Computed values

Calculations on the (100) surface of CrFeCo2 (I-4m2) (6.9 Å film) with r2SCAN (remark: doubtful) yield a work function Φ of 4.36 eV.

Calculations on La2Pd6P(0001) (R-3m, rhombohedral) (17.0 Å film) with HSE06 yield a D(E) averaged from about 0.2 eV below to about 0.2 eV above EF of 0.272 states/eV per atom.

Calculations on ordered Sn1.5Si1.5N4 (C2, monoclinic) with LDA yield a theoretical largest energy gap near the Fermi level of 1.286 eV and a theoretical E_gap (HOMO-LUMO) of 1.286 eV.

Calculations on a Zn atom occupying an In lattice site in Ba3Pd7In2 (C2/m, monoclinic) (1 in 6) with PET-OMAD-S (machine-learned potential) yield an energy of substitution of -0.06 eV.